Calculated properties

crystal & symmetry & system & functional & result \\
\hline
Na$_{3}$TaO$_{4}$ (sodium orthotantalate) & C2/m & - & DFT-HSE06 & formation energy per atom -2.34 eV per atom \\
LuInSe$_{2}$ & R-3m & - & r²SCAN+rVV10 & mean atomic volume 26.9 Å^3/atom \\
antiperovskite Ca$_{3}$SnN & - & - & r²SCAN+rVV10 & mean atomic volume 23.1 Å^3/atom \\
ScAlN2 & R-3m & - & DFT-HSE06 & computed bandgap energy 1.90 eV \\
K$_{5}$CuAs$_{2}$ & P6$_{3}$/mmc & - & r²SCAN+rVV10 & magnetization M 0.00 μB per atom \\
SnB$_{4}$O$_{7}$ (tin(II) tetraborate) & P2$_{1}$2$_{1}$2 & gap: G0W0 & the Bethe-Salpeter equation (on r²SCAN's bands) & BSE-calculated electron–hole binding energy of the lowest-lying spin-singlet exciton 0.670 eV; E(first bright exciton) − E(S$_{1}$) 193 meV; energy difference ΔE between the first non-dark singlet state and the lowest singlet state 193 meV; first bright exciton's total oscillator strength 2.37 per nm³; oscillator strength of the first bright exciton along its strongest polarization direction 7.1 per nm³; energy of the lowest singlet exciton relative to the lowest triplet 800.8 meV \\
NaLi$_{2}$Cl$_{3}$ & Cmc2$_{1}$ & - & DFT-HSE06 & computed bandgap energy 6.65 eV \\
Li$_{4}$NH (lithium nitride hydride) & P3m1 & - & DFT-r2SCAN & magnetization M 0.00 μB per atom \\
MgHfN$_{2}$ & I4$_{1}$/amd & - & DFT-HSE06 & computed smallest direct band-gap energy E$_{g}$,dir 1.76 eV \\
Th$_{2}$O$_{3}$Te & P4/nmm & temperature: 300 & Boltzmann equation in PET-MAD (on a structure that the potential relaxed and DFT didn't) & cutoff MFP giving half of the total lattice thermal conductivity at 300 K by the BTE with a machine-learned force field 22.6 nm \\
tetragonal tin monophosphide & - & - & DFT-PBEsol & electron–phonon coupling constant times mean square phonon energy 177 meV²; logarithmic average phonon frequency ω$_{log}$ 17.1 meV \\
CaPtGa & Pnma & - & DFT-r2SCAN & mass density 8.52 g/cm³; formation energy with respect to competing phases -25 meV/atom; cohesive energy 4.52 eV per atom; density of states at the Fermi energy 0.55 per eV per atom \\
Sr(OH)F (strontium hydroxide fluoride) & Pmn2$_{1}$ & - & DFT-r2SCAN & ε$_{∞}$ 2.29; lowest Γ-point optical vibrational wavenumber 72 1/cm; ω$_{max}$(Γ) with LO–TO splitting 3635 1/cm \\
TlCuZrSe3 & Cmcm & - & r²SCAN+rVV10 & static dielectric constant 48.5 \\
YAgTe$_{2}$ & P-42$_{1}$m & - & r²SCAN+rVV10 & magnetization M 0.00 μB per atom \\
Nb$_{2}$Mo$_{2}$O$_{11}$ & C2/m & - & r²SCAN+D4 & wavenumber of the softest optical phonon 46 1/cm; ω$_{max}$(Γ) with LO–TO splitting 1056 1/cm; summed width of the hyperbolic frequency windows 728 1/cm; lowest IR-active phonon frequency 163 1/cm \\
SiN (silicon mononitride) & Pbca & - & r²SCAN, averaged at 300 K & mean hole effective mass m$_{h}$* 0.50 m_e \\
Ca$_{3}$O$_{2}$ & P-3m1 & - & r²SCAN+rVV10 & negative of the ratio of the real to the imaginary part of the permittivity at 633 nm 0.00; power reflection coefficient at 633 nm 29 %; light transmittance τ$_{v}$ of a layer of thickness 10 nm under daylight illumination 84 %; difference in %R between polarizations (λ = 633 nm) 12 points \\
TaMo & Cmmm & - & DFT-r2SCAN & magnetization M 0.00 μB per atom \\
Ca$_{3}$PdO$_{4}$ & Immm & - & r²SCAN+rVV10 & magnetization M 0.00 μB per atom \\
NaGaO$_{2}$ (sodium metagallate) & R-3m & - & r²SCAN, of the electrons alone, at long wavelengths & refractive index (RI) 1.818; birefringence 0.175 \\
Y$_{2}$Os$_{2}$I & R-3m & - & r²SCAN+rVV10 & mass density 8.75 g/cm³; cohesive energy 6.08 eV per atom; density of states at the Fermi energy 0.586 per eV per atom \\
Mg4Hg3P2 & I4/mmm & - & DFT-r2SCAN & magnetization M 0.00 μB per atom \\
TcGe & P2$_{1}$3 & - & DFT-r2SCAN & mean atomic volume 14.5 Å^3/atom \\
CaZn$_{7}$O$_{8}$ & P3m1 & - & DFT-r2SCAN & computed bandgap energy 1.55 eV \\
Cr2Se2S & C2/m & - & DFT-r2SCAN & maximum on-site magnetic moment 2.91 Bohr magnetons; spontaneous magnetization 0.00 T; energy change from FM to the most stable non-FM ordering -5 meV per magnetic atom \\
TlPb$_{2}$Ta$_{3}$O$_{10}$ & P4/mmm & - & DFT-r2SCAN & splitting between the top two valence bands at the VBM 0.21 eV; closest approach in energy of the next band to the lowest conduction band in the vicinity of the CBM 0.20 eV; smallest energy separation to the next band among states near the valence band maximum 0.13 eV; splitting between the spin-up and spin-down conduction band minima 0.00 eV; magnitude of the exchange splitting of the valence band edge 0.00 eV \\
LiTlTeO₃ & R3m & - & DFT-r2SCAN & magnetization M 0.00 μB per atom \\
PdAg$_{2}$ & I4/mmm & - & linear response in r²SCAN & e-ph coupling parameter λ from the r²SCAN meta-GGA 0.12 \\
NbO$_{2}$Cl (niobium dioxychloride) & Pnma & - & r²SCAN+D4 & static dielectric constant 11.3 \\
Lu$_{3}$ScPd$_{4}$ & Im-3m & wavelength: 633, thickness: 10 & DFT-PBEsol & lowest principal plasma energy 6.69 eV; power reflection coefficient at 633 nm 62 %; negative of the ratio of the real to the imaginary part of the permittivity at 633 nm 0.91; CIELAB lightness 74; colour coordinate a* 9; CIE b* 19 \\
Sr$_{2}$GeS$_{4}$ & P2$_{1}$/m & - & r²SCAN+rVV10 & m$_{e}$* 0.99 m_e \\